DFT results

* orthorhombic SiP2 [Pnma], sheet, 3 layers: LDA mean electron effective mass 0.24 electron masses